With r2SCAN+rVV10, we obtain for the reaction SiH2Cl2(g) → SiHCl2* + H* (dissociative adsorption; SiHCl2 goes to the Si adatom and H to the Si rest atom) at an adatom and the nearest rest atom (bare Si and bare Si) on bare Si(111)-(2×2) surface with adatoms (1.54 nm² cell) a Si-Si distance at the transition state (a bond that the reaction forms) of 3.17 Å, a H-Si distance at the transition state (a bond that the reaction forms) of 1.81 Å, a Si-H distance at the transition state (a bond that the reaction breaks) of 1.71 Å and a lower bound on the transition state's imaginary frequency of 448 cm-1.
With r2SCAN+rVV10, we obtain for the reaction Si2H6(g) → Si2H5* + H* (dissociative adsorption) at the two atoms of one dimer (bare Si and bare Si) on clean, fully strained Si0.25Ge0.75(001)-2×1, lattice-matched in plane to Si (strain −3.0%) (2.36 nm² cell) (remark: one random arrangement of the alloy) a Si-Si distance at the transition state (a bond that the reaction forms) of 2.79 Å, a H-Si distance at the transition state (a bond that the reaction forms) of 1.59 Å, a Si-H distance at the transition state (a bond that the reaction breaks) of 1.74 Å and a lower bound on the transition state's imaginary frequency of 141 cm-1.
With r2SCAN+rVV10, we obtain for the reaction Si2H6(g) → SiH3* + SiH3* (dissociative adsorption) at the two atoms of one dimer (bare Si and bare Si) on H-covered silicon (001) surface with 2×1 periodicity, apart from the reaction site, containing one Ga atom in the nearest like top-layer site not bonded to the reaction site (no H on Ga, 2.36 nm² cell) a Si-Si distance at the transition state (a bond that the reaction forms, shorter of two) of 2.56 Å, a Si-Si distance at the transition state (a bond that the reaction forms, longer of two) of 2.92 Å, a Si-Si distance at the transition state (a bond that the reaction breaks) of 2.44 Å and a lower bound on the transition state's imaginary frequency of 223 cm-1.
With r2SCAN+rVV10, we obtain for the reaction SiH3CH3(g) → SiH2CH3* + H* (dissociative adsorption) at the two atoms of one dimer (bare Si and bare Si) on clean, fully strained Si0.75Ge0.25(001)-2×1, lattice-matched in plane to Si (strain −1.0%) (2.36 nm² cell) (remark: one random arrangement of the alloy) a Si-Si distance at the transition state (a bond that the reaction forms) of 2.78 Å, a H-Si distance at the transition state (a bond that the reaction forms) of 1.59 Å, a Si-H distance at the transition state (a bond that the reaction breaks) of 1.75 Å and a lower bound on the transition state's imaginary frequency of 149 cm-1.
With r2SCAN+rVV10, we obtain for the reaction Si2H6(g) → SiH3* + SiH3* (dissociative adsorption) at the two atoms of one dimer (bare Si and bare Si) on otherwise H-covered Si(001)-2×1, with one C atom just under the site (2.36 nm² cell) a Si-Si distance at the transition state (a bond that the reaction forms, shorter of two) of 2.56 Å, a Si-Si distance at the transition state (a bond that the reaction forms, longer of two) of 2.90 Å, a Si-Si distance at the transition state (a bond that the reaction breaks) of 2.42 Å and a lower bound on the transition state's imaginary frequency of 233 cm-1.
With r2SCAN+rVV10, we obtain for the reaction SiH4(g) → SiH3* + H* (dissociative adsorption) at the two atoms of one dimer (bare Si and bare Si) on clean Si(001)-(2×1) surface with a nearby As atom in the nearest equivalent top site without a bond to the reaction site (2.36 nm² cell) a Si-Si distance at the transition state (a bond that the reaction forms) of 2.84 Å, a H-Si distance at the transition state (a bond that the reaction forms) of 1.60 Å, a Si-H distance at the transition state (a bond that the reaction breaks) of 1.71 Å and a lower bound on the transition state's imaginary frequency of 178 cm-1.
Calculations on the reaction SiH2Cl2(g) → SiHCl2* + H* (dissociative adsorption) at the two atoms of one dimer (bare Si and bare Si) on clean Ge(001)-(2×1) with a top layer of Si (2.56 nm² cell) with r2SCAN+rVV10 yield a Si-Si distance at the transition state (a bond that the reaction forms) of 2.90 Å, a H-Si distance at the transition state (a bond that the reaction forms) of 1.67 Å, a Si-H distance at the transition state (a bond that the reaction breaks) of 1.61 Å and a lower bound on the transition state's imaginary frequency of 87 cm-1.
With r2SCAN+rVV10, we obtain for the reaction Si2H6(g) → Si2H5* + H* (dissociative adsorption) at the two atoms of one dimer (bare Si and bare Si) on clean Si(001)-(2×1) surface with a nearby Sb atom in the nearest equivalent top site without a bond to the reaction site (2.36 nm² cell) a Si-Si distance at the transition state (a bond that the reaction forms) of 2.95 Å, a H-Si distance at the transition state (a bond that the reaction forms) of 1.62 Å, a Si-H distance at the transition state (a bond that the reaction breaks) of 1.68 Å and a lower bound on the transition state's imaginary frequency of 143 cm-1.